1. Hg4Pb2STe5 (P3m1): PET-OMAD-S (machine-learned potential) E_form -0.1 eV per atom
2. GaNiPt2 (P4/mmm): MACE-MPA-0 (machine-learned potential) E_form -0.5 eV per atom